When SrZnOTe in P63mc (-1.5% biaxial strain in the (10-10) plane) is calculated with MACE-MPA-0 (machine-learned potential), the strain energy per atom is 2.676 meV/atom and the mean in-plane stress (negative in compression) is -1.221 GPa. When c-zirconium(IV) nitride in I-43d (+2% biaxial strain in the (001) plane, other dimensions held) is calculated with PET-OMat-S (machine-learned potential), the strain energy per atom is 10.74 meV/atom and the mean in-plane stress (negative in compression) is 6.797 GPa. We ran r2SCAN on wurtz-stannite copper zinc silicon sulfide (+1.5% uniaxial strain along [001]) and found that its strain energy per atom is 1.866 meV/atom and its uniaxial stress (+ tensile, − compressive) is 2.229 GPa. We ran MEAM (force field) on PdCu4 in I4/m (+2.25% uniaxial strain along [001], other dimensions held) and found that its strain energy per atom is 3.506 meV/atom and its uniaxial stress (+ tensile, − compressive) is 4.090 GPa. When MgZnO2 in R3m (-1.5% biaxial strain in the (0001) plane) is calculated with PBEsol, the strain energy per atom is 4.828 meV/atom and the mean in-plane stress (negative in compression) is -3.862 GPa. When Ba2PbF6 in Immm (-0.8% biaxial strain in the (010) plane) is calculated with PBEsol, the strain energy per atom is 0.757 meV/atom and the mean in-plane stress (negative in compression) is -0.822 GPa. When LuIr in P63/mmc (-2.4% uniaxial strain along [0001]) is calculated with PBEsol (remark: doubtful), the strain energy per atom is 4.379 meV/atom. When Pb6CdSTe6 in R3m (+1.5% biaxial strain in the (0001) plane) is calculated with PBEsol, the strain energy per atom is 2.730 meV/atom and the mean in-plane stress (negative in compression) is 0.922 GPa. We ran r2SCAN+rVV10 on Sc3BiSeTe5 in Cm (+1% biaxial strain in the (100) plane) and found that its strain energy per atom is 1.632 meV/atom and its mean in-plane stress (negative in compression) is 0.864 GPa. When Sr3Al2As4 in C2/c (+1.5% biaxial strain in the (100) plane, other dimensions held) is calculated with PET-OMat-S (machine-learned potential), the strain energy per atom is 3.955 meV/atom and the mean in-plane stress (negative in compression) is 1.485 GPa. We ran MS2 on zinc-blende SiGe (+2.25% uniaxial strain along [110]) and found that its strain energy per atom is 5.333 meV/atom and its uniaxial stress (+ tensile, − compressive) is 3.419 GPa. When tetradymite-type Bi2Se2Te (+1.5% biaxial strain in the (0001) plane, other dimensions held) is calculated with r2SCAN+D3(BJ), the strain energy per atom is 4.293 meV/atom and the mean in-plane stress (negative in compression) is 1.442 GPa. We ran r2SCAN+rVV10+SOC on K2ThBr6 in P-31m (-2% uniaxial strain along [11-20]) and found that its strain energy per atom is 0.604 meV/atom and its uniaxial stress (+ tensile, − compressive) is -0.238 GPa. We ran HSE06+D3(BJ) on SiC in Cmmm (-0.8% biaxial strain in the (001) plane) and found that its strain energy per atom is 1.852 meV/atom and its mean in-plane stress (negative in compression) is -2.727 GPa. When Ga2At3 in I41/amd (+1.5% biaxial strain in the (110) plane) is calculated with r2SCAN, the strain energy per atom is 1.344 meV/atom and the mean in-plane stress (negative in compression) is 0.364 GPa. When LiIn2SbTe2 in I-4m2 (+1.5% biaxial strain in the (110) plane, other dimensions held) is calculated with r2SCAN, the strain energy per atom is 3.053 meV/atom and the mean in-plane stress (negative in compression) is 0.924 GPa. We ran r2SCAN+rVV10 on magnesium sesquicarbide in C2/m (+1.5% biaxial strain in the (100) plane) and found that its strain energy per atom is 2.050 meV/atom and its mean in-plane stress (negative in compression) is 2.099 GPa. We ran PET-OMat-S (machine-learned potential) on Ir6Zn3ZrAl2 in Immm (+0.75% biaxial strain in the (100) plane) and found that its strain energy per atom is 1.851 meV/atom and its mean in-plane stress (negative in compression) is 2.663 GPa. We ran PBEsol on MgCd3Te4 in P3m1 (-1% uniaxial strain along [1-100]) and found that its strain energy per atom is 0.390 meV/atom and its uniaxial stress (+ tensile, − compressive) is -0.365 GPa. We ran OFR2 on GaAl3N4 in P-4m2 (-3.6% biaxial strain in the (001) plane) and found that its strain energy per atom is 26.98 meV/atom and its mean in-plane stress (negative in compression) is -11.37 GPa. We ran N12 on calcia (-1.6% biaxial strain in the (111) plane) and found that its strain energy per atom is 6.080 meV/atom and its mean in-plane stress (negative in compression) is -4.206 GPa. When MgIn2SnO6 in R3 (+1% uniaxial strain along [1-100]) is calculated with r2SCAN, the strain energy per atom is 0.789 meV/atom and the uniaxial stress (+ tensile, − compressive) is 2.111 GPa. When cobalt arsenic sulfide in Pmn21 (+3.6% shear strain between [010] and [001]) is calculated with r2SCAN, the strain energy per atom is 7.815 meV/atom and the tangential stress is 4.724 GPa. When Li6S2Se in I4/mmm (+1.5% biaxial strain in the (001) plane) is calculated with PBEsol, the strain energy per atom is 1.945 meV/atom and the mean in-plane stress (negative in compression) is 1.285 GPa.